First-principles data

| Compound | Case | Theory | Remark | Intrinsic coercive field from the maximum slope of the switching path, forward [MV/cm] | Homogeneous-switching coercive field from the path's steepest slope, backward [MV/cm] |
|---|---|---|---|---|---|
| polar Pca2₁ phase of Hf0.5Zr0.5O2 with 9.38 cat.% Sc and 9.38 cat.% V | zero external stress, single Hf13Zr13Sc3V3O64 SQS cell, concerted ferroelectric switching via tetragonal geometry | LDA | the same calculation in r2SCAN+rVV10 missed its lab check; real films switch at far lower fields | 21.4 | 27.0 |
| zinc- and germanium-codoped wurtzite GaN, with 8.33% and 8.33% of cation sites occupied, respectively | zero stress, one Ga40Zn4Ge4N48 SQS supercell, coherent switching path through the planar layered-hexagonal structure | LDA | the same calculation in r2SCAN+rVV10 missed its lab check; real films switch at far lower fields | 39.3 | 39.6 |